DFT results

r²SCAN run on tetragonal BaNiPdSn2 in I-4m2, #119 finished: R(450 nm) = 45 %, R(550 nm) = 49 %, R(633 nm) = 40 %, R(650 nm) = 40 %
HSE run on tetragonal Ag2O4Sb in P4122, #91 finished: calculated band gap E_g = 1.33 eV